{"compound": "Ge(111), with one Cl on each top Ge atom, after adsorbing 6.4 Cl per nm²", "system": "reaction 1/2 Cl2(g) → Cl(surface), 1.25 nm² cell", "method": "r2SCAN+rVV10", "remark": "this method missed its lab check on metals; a rebuilt layer, which a real surface needn't reach", "mean reaction energy (from zero up to this coverage) [eV]": -1.09, "mean reaction energy (from 4.8 per nm² up to this coverage) [eV]": -1.30}